DFT results

crystal  space group  case  functional  density of states within about 0.4 eV of the Fermi level [states/eV per atom]
TaMoS₂Se₂  Pmc2₁, no. 26  neutral selenium-on-sulfur antisite (Se(S)) (next to 1 Mo and 2 Ta), 24-atom supercell  r²SCAN+SOC  0.424